Q: What does HSE give for the As_Bi defect in rhombohedral Bi2Te3?
A: The distance from the As atom to its nearest neighbour, Te (charge 0) is 2.73 Å and the displacement of the As atom from the lattice site (charge 0) is 0.06 Å.

Q: What does HSE give for the As_Zn defect in ZnTe?
A: The distance from the As atom to its nearest neighbour, Te (charge +1) is 2.68 Å, the displacement of the As atom from the lattice site (charge +1) is 0.13 Å, the distance from the As atom to its nearest neighbour, Zn (charge -1) is 2.45 Å, the displacement of the As atom from the lattice site (charge -1) is 0.95 Å, the distance from the As atom to its nearest neighbour, Zn (charge -3) is 2.39 Å and the displacement of the As atom from the lattice site (charge -3) is 1.61 Å.

Q: What does DD-RSH-CAM give for As on Mo's site in 2H-MoTe2 [P63/mmc]?
A: The distance from the As atom to its nearest neighbour, Te (charge -2) is 2.71 Å and the displacement of the As atom from the lattice site (charge -2) is 0.85 Å.